{"formula": "Y2Si2O5Se2", "sg": "I4/mmm", "case": "at 4 GPa", "xc": "hybrid DFT (HSE06)", "calculated Eg [eV]": 1.6}
{"formula": "Rb4Br3Cl", "sg": "Im-3m", "xc": "DFT (PBEsol)", "calculated Eg [eV]": 4.2}
{"formula": "SiGe9", "sg": "Imm2", "xc": "HSEsol", "calculated Eg [eV]": 0.5}
{"formula": "yttrium antimonide", "sg": "F-43m", "xc": "DFT (PBEsol)", "calculated Eg [eV]": 1.3}